CCHC(CC)CHCHCC on the (0001) surface of ruthenium precovered with 7.9 oxygen atoms per nm², slab cell with a surface area of 1.02 nm²
functional: rev-vdW-DF2
remark: this method missed its lab check on clean surfaces
ΔE_form (ref. CH4(g) and H2(g)): 12.94 eV
change in adsorption energy relative to the clean surface (positive = weaker binding): 3.08 eV

pair of H atoms in an O vacancy of amorphous InGaZnO4 (cooling rate 3 K/ps), site-averaged, EF at the CBM, relative to ½O2 and ½H2
functional: HISS
remark: a learned potential made the glass; not checked against measurements
charged-state formation energy (q = +2): 3.87 eV
charged-state formation energy (q = 0): 4.09 eV

CH3CNHCH2 on the (111) surface of iridium
functional: rev-vdW-DF2
remark: this method missed its lab check
formation energy relative to CH4(g), NH3(g) and H2(g): 1.67 eV

SiOC(CH3)(CHC(CH3)(O)) adsorbed on Pt(111)
functional: rev-vdW-DF2
remark: this method missed its lab check; some starts fell apart, so it may be short-lived
E_form using CH4, H2O, SiH4 and H2 gases as references: 2.31 eV

Rh(211) with adsorbed cyclo-C(CH3)CH2CH2CH2CH2
functional: optB88-vdW//rev-vdW-DF2
remark: the same calculation in rev-vdW-DF2 missed its lab check
ΔE_form (ref. CH4(g) and H2(g)): 3.47 eV

Mo2N(001) slab (β phase, Mo/N termination) with CH3C(CH3)CH3 adsorbed
functional: r2SCAN+rVV10//rev-vdW-DF2
remark: the same calculation in rev-vdW-DF2 missed its lab check
ΔE_form (ref. CH4(g) and H2(g)): 1.87 eV

an interstitial O2 molecule in amorphous In-Zn oxide (In:Zn = 1:2), at a site beside a void where it rests at charge 0 as a triplet O2 molecule, with O bonded to In at 2.52 Å, In at 2.55 Å, and O bonded to Zn at 2.49 Å, Fermi level at the conduction band minimum, against O2 gas
functional: DD-PBE0
remark: a learned potential made the glass; not checked against measurements, and a related check on crystals missed; without dispersion; one site in one model
charged-state formation energy (q = 0): 1.76 eV
charged-state formation energy (q = -1): 0.68 eV

BHOH on the (111) surface of molybdenum
functional: r2SCAN+rVV10//rev-vdW-DF2
remark: the same calculation in rev-vdW-DF2 missed its lab check
formation energy relative to BH3(g), H2O(g) and H2(g): -3.22 eV

SiH3SiH adsorbed on Si-terminated ZrSi2(021) (axes c < a < b)
functional: optB88-vdW//rev-vdW-DF2
remark: the same calculation in rev-vdW-DF2 missed its lab check; a bond is so stretched that an adsorbate may be little more than its pieces
ΔE_form (ref. SiH4(g) and H2(g)): -1.05 eV

an O vacancy near the interface of SiO2 on the polar faces of 4H-SiC, 3.1 Å into the amorphous SiO2 from interface 1, the Si face, (0001), of 4H-SiC against SiO2, at a site bonded to 2 Si, Fermi level at the VBM of 4H-SiC, against O2 molecules
functional: HSE06
remark: one site in one model; not checked against measurements
ΔHf (q = +2): 4.52 eV
ΔHf (q = +1): 5.68 eV
ΔHf (q = 0): 5.78 eV

B* on W(110)
functional: RPBE//rev-vdW-DF2
remark: the same calculation in rev-vdW-DF2 missed its lab check
ΔE_form (ref. BH3(g) and H2(g)): -1.02 eV

CH3CO on the (111) surface of nickel
functional: r2SCAN+rVV10//rev-vdW-DF2
remark: the same calculation in rev-vdW-DF2 missed its lab check
formation energy relative to CH4(g), H2O(g) and H2(g): 1.95 eV